Calculated properties

amorphous InGaZnO4, O atom (bonded to 1 Ga and 2 Zn; 2.93 Å from the defect) at an O vacancy (charge 0; the missing O was bonded to 2 Ga and 1 Zn; nearest metals In at 2.1 Å, Zn at 2.1 Å, Ga at 2.2 Å, Ga at 2.9 Å and In at 3.2 Å)
functional: DFT (r2SCAN)
remark: not checked against measurements; a learned potential made the glass; with the core hole its sign may differ
initial-state O 1s binding-energy shift (relative to its element's mean in the defect-free film): 0.23 eV
initial-state O 1s binding-energy shift (relative to the same atom without the defect): 0.61 eV

CNH2* dissociation into NH2* and C* on Cu(111)
functional: rev-vdW-DF2
remark: this method missed its lab check
activation barrier from the adsorbed reactant: 2.39 eV

unimolecular decomposition of WO2H(g) to WO2(g) and H(g)
functional: B2GP-PLYP-D3(BJ)//ωB97X-D3(BJ)
remark: not checked against measurements
bond dissociation energy at 0 K: 3.28 eV

FeBr2(CO)4 → FeBr2(CO)3 + CO (gas phase)
functional: r²SCAN-D4//ωB97X-D3(BJ)
remark: not checked against measurements; a ground state's spin is unsure
bond dissociation energy at 0 K: 1.89 eV

cubic Dy2O3, Ta interstitial (Ta_i)
functional: r²SCAN with HSE06 band edges
remark: a lower state may be missing; spin-orbit coupling matters here, and is left out; less sure for a partly filled d or f shell; the host's gap may be too narrow
transition level above valence band (+2/+1): 4.20 eV
transition level below conduction band (+2/+1): 1.25 eV
transition level above valence band (+1/0): 4.52 eV
transition level below conduction band (+1/0): 0.93 eV
transition level above valence band (0/-1): 5.03 eV
transition level below conduction band (0/-1): 0.43 eV

Si-substituted InAs (F-43m, 3.12% Si occupancy on the In site, 5.6×10²⁰ cm⁻³), ordered neutral dopants, r2SCAN+rVV10 lattice parameters of the pristine host, spin-orbit coupling neglected
functional: LAK on r²SCAN geometries
remark: not checked against measurements; the Fermi level is uncertain; the sampled k-points may miss some valleys
Fermi level above the conduction band edge: 1.185 eV

the aqueous cleavage of the Ge-O bond of Ge(OH)F2-OGe(OH)3 (a cluster model of GeO2) by water, 3 further explicit waters, in pure water, associative path
functional: r²SCAN-D4/SMD//B3LYP-D4
remark: this method missed its lab check
Gibbs energy of the fourth intermediate relative to the separated reactants (adduct, 25 °C): -5.8 kJ/mol
Gibbs energy of the fifth transition state relative to the separated reactants (Ge-O breaks, 25 °C): -2.8 kJ/mol
Gibbs energy of the product complex relative to the separated reactants (25 °C): -18.5 kJ/mol

adsorbed H atom on the Si-terminated TiSi(210) surface (b < c < a)
functional: r²SCAN+rVV10//rev-vdW-DF2
remark: the same calculation in rev-vdW-DF2 missed its lab check
formation energy (against H2(g)): -0.28 eV

TiAl3 in I4/mmm, Al-site Ir (Ir_Al), lowest-energy inequivalent site
functional: DFT (r2SCAN)
remark: not checked against measurements
solution energy (against bulk Ir and bulk Al): -0.45 eV

Mo3Al in Pm-3n, Cl on Al's site
functional: RPBE + defect scattering theory
remark: not checked against measurements
residual resistivity in the dilute limit: 23.7 μΩ cm per at.%

gas-phase dissociative electron attachment e⁻ + InMe2(SiMe3) → InMe2 + SiMe3⁻
functional: PBE0-D3(BJ)//ωB97X-D3(BJ)
remark: not checked against measurements
thermochemical threshold energy at 0 K: 1.83 eV

amorphous Ta2O5 with 4.7 OH per nm², inhibitor layer of butylphosphonic acid (bound by BuPO3H2 + OH* → PC4H10O3* + H2O), 1.27 nm² cell, 0.8 molecules per nm²
functional: r²SCAN+rVV10
remark: one patch of a glass that a learned potential made; sensitive to the site; the slab has a lower form
fraction of the surface covered by the molecules' van der Waals spheres: 0.32
diameter of the widest opening: 7.5 Å
mean height of the molecules' top atoms above the surface: 1.8 Å

sapphire (Al2O3), H–H defect pair (H_i–H_i), charge -1, spin 1/2, about C1 symmetry, nucleus: O with 4 Al at 1.86 to 1.99 Å and 1 H at 2.02 Å, 2.02 Å from the atom with the most spin
functional: PBEsol on HSE06 geometries
remark: this charge is never the stable one
isotropic ¹⁷O hyperfine coupling a: -37.3 MHz
axial ¹⁷O hyperfine coupling b (A∥ = a + 2b): -9.56 MHz
quadrupole coupling eQVzz/h of ¹⁷O: 2.05 MHz
net spin on the atom (in its Voronoi cell): 0.055 electrons

a-HfO2, reaction Hf-O + H2 → Hf-H + H-O of one molecule with one Hf-O bond, for a single typical 2.17 Å bond, target Hf 7-fold coordinated by O, leaving O 4-fold by Hf at 101°, 106° and 130° to the bond
functional: PBE0-D3(BJ) on r²SCAN+rVV10 geometries
remark: a learned potential made the glass
theoretical gap of the cell at Γ (before the molecule comes): 6.33 eV
theoretical gap of the cell at Γ (with the molecule beside it, before it reacts): 6.35 eV

amorphous In-Ga-Zn-O (In:Ga:Zn = 2:1:3), H atom (neighbours Zn at 1.54 Å (which has 3 O), In at 2.20 Å (5 O); nearest O at 2.34 and 2.42 Å) at an O vacancy holding one H (charge -1; as H on metal; the missing O was bonded to 1 In, 2 Ga and 1 Zn; nearest metals Ga at 1.3 Å, In at 1.7 Å, Zn at 2.7 Å, Ga at 3.1 Å and Zn at 3.3 Å)
functional: DFT (r2SCAN)
remark: such values missed their lab check, which had only other elements; a learned potential made the glass; metals trap two of the electrons, and in HSE06 such forms are almost never as stable as charge +1
quadrupole coupling C_Q of ²H: 0.068 MHz
field-gradient asymmetry η: 0.23

MoSi2(110)/wz-GaN(0001)/MoSi2(110) stack in short circuit, 8 cation planes thick, tetragonal MoSi2 strained to fit the film, single domain
functional: PBEsol on r²SCAN+rVV10 geometries
remark: the same calculation in r2SCAN+rVV10 missed its lab check; the electrode is strained by up to 5.8%; an electrode reconstructed; an interface reacted; includes any change in the interface's bonding
change in the electron barrier on polarization switching (pointing away from the electrode minus toward it): -0.58 eV

tungsten cluster (n = 3) on a monolayer MoTe2 support, most stable structure that is 3D or stands on the surface
functional: r²SCAN+rVV10
shortest W-W distance within the cluster: 2.29 Å
shortest distance to a surface Te atom: 2.82 Å
net Bader charge on the cluster: 0.59 e
net Hirshfeld spin moment on the cluster: 0.5 μB
adhesion energy against the free cluster frozen in this shape (positive if bound): 2.96 eV

gaseous SbOF, name: fluorooxoantimony
functional: PBE0-D3(BJ)//ωB97X-D3(BJ)
remark: not checked against measurements
vertical ionization energy: 10.61 eV
adiabatic ionization energy: 10.22 eV
vertical electron affinity: 1.54 eV
adiabatic electron affinity: 1.71 eV
anion vertical detachment energy: 1.82 eV

clean (111) facet of Cu2O, ordered monolayer of the alcohol C8H18O (R-OH → RO* + H*, R = octyl, H* on a surface anion)
functional: rev-vdW-DF2
remark: not checked against measurements; a non-stoichiometric surface may be more stable; a small difference, which magnifies errors; at one density or more, not every molecule is bonded to the surface; at one density or more, protons moved, so the layer isn't quite the equation's product; at one density or more, includes a rearrangement of the surface
reaction energy per added molecule (on going from 3.23 to 4.84 per nm², negative if favourable): -1.4 eV

dried amorphous SiO2, with strained, exposed Si and 1.4 free OH per nm², reaction Ge2H6 → GeH2(GeH3)* + H* (opening one of the surface's Si-O bonds), 1.45 nm² cell, gas at 10 Pa
functional: transition-state theory on HSE06-D3(BJ)//r²SCAN+rVV10
remark: r2SCAN+rVV10 missed its lab check on sticking probabilities; one patch of a glass that a learned potential made; the slab has a lower form
Arrhenius activation energy of the reaction from the adsorbed state (250 °C): 0.67 eV
log10 of the rate constant of the reaction from the adsorbed state in s⁻¹ (250 °C): 4.7
log10 of the reverse rate constant in s⁻¹ (250 °C): 0.7
log10 of the forward rate per site in s⁻¹, ignoring the reverse reaction (250 °C): -1.5

zinc blende Zn0.67Mg0.33O doped with Ge on 2.08% of cation sites, charge-compensated by cation vacancies on 2.08% of cation sites, fully relaxed Zn30Mg16GeO48 supercell, one special quasi-random structure
functional: DFT-LDA
remark: not checked against measurements
lattice constant a: 4.500 Å

amorphous ZrO2, reaction Zr-O + H2 → Zr-H + H-O of one molecule with one Zr-O bond, at one 2.13 Å bond picked as typical, with the attacked Zr bonded to 6 O, and the leaving O to 3 Zr at angles of 110° and 143° to the bond
functional: r²SCAN on r²SCAN+rVV10 geometries
remark: barely checked against measurements; a learned potential made the glass; other bonds change too; probably about 0.2 eV too low, to judge by coupled cluster on molecules; the search is unsure in glasses with a metal; the attacked bond doesn't fully break
transition-state energy (relative to the free gas and the empty glass): 2.31 eV
activation barrier (from the molecule's lowest state beside the bond): 0.70 eV

an antiparallel bilayer of GaS on H-MoTe2 midway between AbA BaaB and AbA CbbC stacking, sites lettered from the bottom, anions in capitals, strained to a common lattice
functional: rev-vdW-DF2
remark: not checked against measurements
electrostatic potential step (vacuum above minus below): 6.3 mV

Si-O bond breaking by acid hydrolysis (H3O⁺, aqueous) in the Si(OSiH3)(OH)2-OSiH3 cluster model of SiO2, 3 added explicit waters, c(etchant) = 1 mol/L, along the associative path
functional: PBE0-D3(BJ)/SMD//B3LYP-D4
remark: this method missed its lab check; probably too high, as the hydronium must stay beside the bond
Gibbs energy of the reactant complex relative to the separated reactants (25 °C): 25.8 kJ/mol
Gibbs energy of the first transition state relative to the separated reactants (Si-O forms, 25 °C): 85.5 kJ/mol
Gibbs energy of the first intermediate relative to the separated reactants (adduct, 25 °C): 83.4 kJ/mol
Gibbs energy of the second transition state relative to the separated reactants (H transfer, 25 °C): 87.3 kJ/mol
Gibbs energy of the second intermediate relative to the separated reactants (adduct, 25 °C): 79.6 kJ/mol
Gibbs energy of the third transition state relative to the separated reactants (Si-O breaks and H transfer, 25 °C): 83.4 kJ/mol

the reaction H2* → 2 H* on Ru(10-11)
functional: harmonic transition-state theory on rev-vdW-DF2
remark: this method missed its lab check on barriers; it probably has a faster way to split
log10 of the forward rate constant in s⁻¹ (200 °C): 13.0
log10 of the forward rate constant in s⁻¹ (300 °C): 13.1
log10 of the forward rate constant in s⁻¹ (400 °C): 13.1
log10 of the backward rate constant in s⁻¹ (300 °C, per site at unit coverages): 6.6
log10 of the reaction probability per collision from the gas (300 °C): 0.0

bare (100) face of TiN, reaction Mo(NtBu)2(NMe2)2 → Mo(NtBu)2(NMe2)* + NMe2* (Mo(NtBu)2(NMe2)2 = bis(tert-butylimido)bis(dimethylamido)molybdenum) at a full inhibitor layer of 3-hexyne (bound by hexyne → C6H9* + ½ H2; 2.8 per nm²), less one molecule per cell,, surface cell area 1.78 nm²
functional: r²SCAN+rVV10
remark: not checked against measurements; a product has no bond to the surface, and might desorb
reaction energy (from the separated reactants to the adsorbed products): -0.38 eV

amorphous In-Ga-Zn-O (In:Ga:Zn = 1:3:6), O atom (bonded to 1 Ga and 3 Zn; 3.80 Å from the defect) at interstitial H (charge +1; as a hydroxyl; nearest metals Zn at 2.4 Å, Zn at 2.5 Å, Zn at 2.5 Å, Zn at 2.6 Å and Ga at 2.8 Å)
functional: DFT (r2SCAN)
remark: not checked against measurements; a learned potential made the glass; without the cell's charged background, about 0.2 eV higher per unit of positive charge; with the core hole its sign may differ
initial-state O 1s binding-energy shift (relative to its element's mean in the defect-free film): 0.19 eV
initial-state O 1s binding-energy shift (relative to the same atom without the defect): 0.11 eV

beta-Si3N4 in P63/m, Si-site Cd (Cd_Si), total magnetic moment 2 μB for q = 0 and 1 μB for q = -1
functional: HISS
remark: the spin is unsure; such values missed their lab check
relaxation energy (charge 0, from the geometry of charge -1): 0.79 eV
Huang Rhys factor (charge 0, from the geometry of charge -1): 14
effective phonon energy (charge 0, along the 0/-1 configuration coordinate): 48 meV
relaxation energy (charge -1, from the geometry of charge 0): 0.92 eV
Huang Rhys factor (charge -1, from the geometry of charge 0): 15
effective phonon energy (charge -1, along the 0/-1 configuration coordinate): 53 meV

reaction NiCp(NO)* + H* → Ni(NO)* + CpH* on Al/Ni-terminated NiAl(110)
functional: optB88-vdW//rev-vdW-DF2
remark: the same calculation in rev-vdW-DF2 missed its lab check; the saddle is only one stage's, and another may be higher; DFT didn't follow the whole path
activation barrier from the separately adsorbed reactants: 1.85 eV

AlClF2* on Al-terminated Al3Ta(110)
functional: RPBE//rev-vdW-DF2
remark: the same calculation in rev-vdW-DF2 missed its lab check
adsorption energy (negative if bound): -1.75 eV
formation energy (against Al(s), HCl(g), HF(g) and H2(g)): -5.07 eV

CH3C* dissociation to CH2C* + H* on the NiSi(111) surface exposing both Ni and Si
functional: optB88-vdW//rev-vdW-DF2
remark: the same calculation in rev-vdW-DF2 missed its lab check
activation barrier from the adsorbed reactant: 0.90 eV

I transfer from adsorbed SiI3OC(CH3)(CHC(CH3)(O)) to the Si-terminated IrSi(011) surface (lattice constants b < a < c) to give SiI2OC(CH3)(CHC(CH3)(O))* and I*
functional: rev-vdW-DF2
remark: this method missed its lab check; a lower, chelated state may have been missed; the barrier may be too low, as DFT didn't follow the whole path
activation barrier from the adsorbed reactant: 0.35 eV